First-principles data

zinc-blende ZnS(110), with one H2S for each top Zn, a third of them split into SH and H, Si atom (in Cl5Si2; bonded to 3 Cl and Si) of the adsorbed product of the step S-H* + Si2Cl6 → S-Si(SiCl3)Cl2* + HCl (SiCl3 = trichlorosilyl), coverage 0.82 per nm²; r²SCAN+rVV10 (remark: the surface is metastable, as it has a lower form; the product may have lower forms); shortest Si-Cl bond distance 2.03 Å; length of the longest silicon–chlorine bond 2.05 Å; bonded Si–Si distance 2.33 Å; height h above the top non-H atom of the adsorbate-free slab 3.1 Å